Computed values

With r2SCAN, we obtain for an O atom (bonded to 1 In, 1 Ga and 1 Zn; 3.34 Å from the defect) at interstitial H (charge +1; as a hydroxyl; nearest metals In at 2.4 Å, In at 2.6 Å, Zn at 2.8 Å, Zn at 2.8 Å and Ga at 2.8 Å) in non-crystalline InGaZnO₄ formed by cooling at 270 kelvin per picosecond (remark: such values missed their lab check; a learned potential made the glass) an oxygen-17 quadrupolar coupling C_Q of 5.49 MHz and an EFG asymmetry parameter η of 0.33.